Calculated properties

ωB97M-V//ωB97X-D3(BJ) run on gas-phase ligand exchange Hf(N(CH3)2)3Cp + AlCl3 → Hf(N(CH3)2)3Cl + AlCpCl2 (remark: not checked against measurements; the saddle lies below the separated products) finished: ΔH‡(298 K) relative to separated reactants on the singlet surface = -68.9 kJ/mol
PBE0-D3(BJ)//ωB97X-D3(BJ) run on gas-phase abstraction Ru(cod)(CO)3 + O → Ru(cyclo[CH2CH2CHCHCH2CHCHCH])(CO)3 + OH, cod: 1,5-cyclooctadiene (remark: the same calculation in ωB97M-V missed its lab check on activation energies; the saddle lies below the separated products) finished: ΔH‡ (298 K, triplet path, vs. separated reactants) = -97.8 kJ/mol
ωB97M-V//ωB97X-D3(BJ) run on gas-phase ligand exchange PtH2(CH3)Cp + SiH4 → PtH3Cp + SiH3CH3 (remark: not checked against measurements; part of the path wasn't followed, so the barrier may be higher; a far lower saddle may exist) finished: ΔH‡(298 K) relative to separated reactants on the singlet surface = 177.1 kJ/mol
r²SCAN-D4//ωB97X-D3(BJ) run on gas-phase reaction Ta(CH3O)4(OH) + H2O → Ta(CH3O)3(OH)2 + CH3OH (remark: the same calculation in ωB97M-V missed its lab check on activation energies; the saddle lies below the separated products) finished: ΔH‡(298 K) relative to separated reactants on the singlet surface = -24.6 kJ/mol
PW6B95-D3(BJ)//ωB97X-D3(BJ) run on exchange reaction Al(CH3)2Cl(g) + SnCl4(g) → Al(CH3)Cl2(g) + Sn(CH3)Cl3(g) (remark: not checked against measurements) finished: ΔH‡(298 K) relative to separated reactants on the singlet surface = -14.7 kJ/mol
PBE0-D3(BJ)//ωB97X-D3(BJ) run on gas-phase oxidative addition MoCp2 + GeH4 → MoH(GeH3)Cp2 (remark: the same calculation in ωB97M-V missed its lab check on activation energies; spin-contaminated) finished: ΔH‡(298 K) relative to separated reactants on the singlet surface = 24.8 kJ/mol
CCSD(T)//ωB97X-D3(BJ) run on gas-phase reaction HfCl3F + HCl → HfCl4 + HF (remark: the same calculation in ωB97M-V missed its lab check on activation energies; its basis overbinds saddles with such heavy atoms, so the barrier is probably too low) finished: ΔH‡(298 K) relative to separated reactants on the singlet surface = 23.3 kJ/mol
r²SCAN-D4//ωB97X-D3(BJ) run on bimolecular gas-phase insertion step GeH2 + SiCl4 → GeH2ClSiCl3 (remark: the same calculation in ωB97M-V missed its lab check on activation energies) finished: ΔH‡(298 K) relative to separated reactants on the singlet surface = -7.5 kJ/mol
PW6B95-D3(BJ)//ωB97X-D3(BJ) run on exchange reaction ReCl5(g) + SiH2Cl2(g) → ReHCl4(g) + SiHCl3(g) (remark: not checked against measurements; strong spin-orbit coupling is left out) finished: ΔH‡ (298 K, triplet path, vs. separated reactants) = 48.3 kJ/mol
r²SCAN-D4//ωB97X-D3(BJ) run on gas-phase reaction SiH2I2 + CH3C(O)OH → SiHI2OC(CH3)(O) + H2 (remark: the same calculation in ωB97M-V missed its lab check on activation energies) finished: ΔH‡(298 K) relative to separated reactants on the singlet surface = 50.0 kJ/mol
PW6B95-D3(BJ)//ωB97X-D3(BJ) run on gas-phase abstraction Cu(P(CH3)3)(acac) + OH → Cu(CH3C(O)CHC(CH2)O)(P(CH3)3) + H2O, acac: acetylacetonate (remark: the same calculation in ωB97M-V missed its lab check on activation energies) finished: 298 K activation enthalpy for the doublet channel measured from the separated-reactant asymptote = -18.7 kJ/mol
PW6B95-D3(BJ)//ωB97X-D3(BJ) run on gas-phase reaction GeCl(OCH3)3 + CH3OH → Ge(OCH3)4 + HCl (remark: the same calculation in ωB97M-V missed its lab check on activation energies) finished: ΔH‡(298 K) relative to separated reactants on the singlet surface = 51.1 kJ/mol
ωB97M-V//ωB97X-D3(BJ) run on gas-phase reaction SiCl(CH3)2(OH) + H2O → SiCl(CH3)(OH)2 + CH4 (remark: this method missed its lab check on activation energies) finished: ΔH‡(298 K) relative to separated reactants on the singlet surface = 159.3 kJ/mol
r²SCAN-D4//ωB97X-D3(BJ) run on gas-phase reaction ZrCl2F2 + HF → ZrClF3 + HCl (remark: the same calculation in ωB97M-V missed its lab check on activation energies) finished: ΔH‡(298 K) relative to separated reactants on the singlet surface = -23.1 kJ/mol
PW6B95-D3(BJ)//ωB97X-D3(BJ) run on V(N(CH3)2)4 + N2H4 → V(N(CH3)2)3(NH2NH) + HN(CH3)2 (gas phase) (remark: the same calculation in ωB97M-V missed its lab check on activation energies; part of the path wasn't followed, so the barrier may be higher) finished: 298 K activation enthalpy for the doublet channel measured from the separated-reactant asymptote = 60.3 kJ/mol
PBE0-D3(BJ)//ωB97X-D3(BJ) run on ligand-exchange reaction SiH(N(CH3)2)3 + Zn(C2H5)2 → Si(CH2CH3)(N(CH3)2)3 + ZnH(C2H5) in the gas phase (remark: not checked against measurements) finished: ΔH‡(298 K) relative to separated reactants on the singlet surface = 89.0 kJ/mol
ωB97M-V//ωB97X-D3(BJ) run on gas-phase reaction WBr2F3 + HF → WBrF4 + HBr (remark: this method missed its lab check on activation energies; the saddle lies below the separated products; strong spin-orbit coupling is left out) finished: 298 K activation enthalpy for the doublet channel measured from the separated-reactant asymptote = -20.8 kJ/mol
PBE0-D3(BJ)//ωB97X-D3(BJ) run on gas-phase silylation reaction BBr3 + SiH2Cl2 → BBr2SiHCl2 + HBr (remark: not checked against measurements) finished: ΔH‡(298 K) relative to separated reactants on the singlet surface = 124.2 kJ/mol
r²SCAN-D4//ωB97X-D3(BJ) run on gas-phase abstraction Mo((CH3)3CN)2Cl2 + SiCl3 → Mo((CH3)3CN)2Cl + SiCl4 (remark: the same calculation in ωB97M-V missed its lab check on activation energies) finished: 298 K activation enthalpy for the doublet channel measured from the separated-reactant asymptote = 1.8 kJ/mol
CCSD(T)//ωB97X-D3(BJ) run on gas-phase reaction BBr2F + HF → BBrF2 + HBr (remark: the same calculation in ωB97M-V missed its lab check on activation energies; its basis overbinds saddles with such heavy atoms, so the barrier is probably too low) finished: ΔH‡(298 K) relative to separated reactants on the singlet surface = 53.7 kJ/mol
PW6B95-D3(BJ)//ωB97X-D3(BJ) run on gas-phase abstraction channel Ni(tmeda)Cl2 + NH2 → Ni(CH3N(CH3)CH2CHN(CH3)CH3)Cl2 + NH3, tmeda: tetramethylethylenediamine (remark: the same calculation in ωB97M-V missed its lab check on activation energies; spin-contaminated) finished: 298 K activation enthalpy for the doublet channel measured from the separated-reactant asymptote = 74.5 kJ/mol
CCSD(T)//ωB97X-D3(BJ) run on the gas-phase protolysis Al(CH3CH(CH3)O)(CH3)(NH2) + NH3 → Al(CH3CH(CH3)O)(NH2)2 + CH4 (remark: the same calculation in ωB97M-V missed its lab check on activation energies) finished: ΔH‡(298 K) relative to separated reactants on the singlet surface = 42.3 kJ/mol
ωB97M-V//ωB97X-D3(BJ) run on gas-phase protolysis Pt(CH3)3Cp + HI → Pt(CH3)3I + CpH (remark: this method missed its lab check on activation energies) finished: ΔH‡(298 K) relative to separated reactants on the singlet surface = 79.3 kJ/mol
ωB97M-V//ωB97X-D3(BJ) run on exchange reaction AlH(CH3)2(g) + SiH(CH3)3(g) → AlH2(CH3)(g) + Si(CH3)4(g) (remark: not checked against measurements) finished: ΔH‡(298 K) relative to separated reactants on the singlet surface = 89.7 kJ/mol
PW6B95-D3(BJ)//ωB97X-D3(BJ) run on the gas-phase ligand exchange TaH3(CH3O)2 + SiH4 → TaH4(CH3O) + SiH3OCH3 (remark: not checked against measurements; the saddle lies below the separated products) finished: ΔH‡(298 K) relative to separated reactants on the singlet surface = 48.3 kJ/mol
r²SCAN-D4//ωB97X-D3(BJ) run on gas-phase ligand exchange SiF4 + Si(CH3)3[N(CH3)2] ⟶ SiF3N(CH3)2 + SiF(CH3)3 (remark: not checked against measurements) finished: ΔH‡(298 K) relative to separated reactants on the singlet surface = 55.1 kJ/mol
CCSD(T)//ωB97X-D3(BJ) run on exchange reaction B(CH3)3(g) + GeH4(g) → BH(CH3)2(g) + GeH3CH3(g) (remark: not checked against measurements; its basis overbinds saddles with such heavy atoms, so the barrier is probably too low) finished: ΔH‡(298 K) relative to separated reactants on the singlet surface = 136.4 kJ/mol
PW6B95-D3(BJ)//ωB97X-D3(BJ) run on the gas-phase protolysis Cu(P(CH3)3)Cp + CH3OH → Cu(P(CH3)3)(CH3O) + CpH (remark: the same calculation in ωB97M-V missed its lab check on activation energies; the saddle lies below the separated products) finished: ΔH‡(298 K) relative to separated reactants on the singlet surface = 63.4 kJ/mol
ωB97M-V//ωB97X-D3(BJ) run on gas-phase reaction of Al(CH3)2Cl with (CH3)2NNH2 to form Al(CH3N(CH3)NH)(CH3)Cl by proton transfer and CH4 elimination (remark: this method missed its lab check on activation energies) finished: ΔH‡(298 K) relative to separated reactants on the singlet surface = 10.3 kJ/mol
PBE0-D3(BJ)//ωB97X-D3(BJ) run on gas-phase oxidative addition Cu(hfac) + CH3OH → CuH(CH3O)(hfac), hfac: hexafluoroacetylacetonate (remark: the same calculation in ωB97M-V missed its lab check on activation energies; the saddle lies below the product) finished: ΔH‡(298 K) relative to separated reactants on the singlet surface = 108.2 kJ/mol
CCSD(T)//ωB97X-D3(BJ) run on gas-phase reaction MoCl4 + H2O2 → Mo(OOH)Cl3 + HCl (remark: the same calculation in ωB97M-V missed its lab check on activation energies; its basis overbinds saddles with such heavy atoms, so the barrier is probably too low) finished: ΔH‡ (298 K, triplet path, vs. separated reactants) = -1.8 kJ/mol
PW6B95-D3(BJ)//ωB97X-D3(BJ) run on gas-phase protolysis Ti(CH3)2Cp2 + HCl → Ti(CH3)2CpCl + CpH (remark: the same calculation in ωB97M-V missed its lab check on activation energies; a lower saddle may exist) finished: ΔH‡(298 K) relative to separated reactants on the singlet surface = 129.3 kJ/mol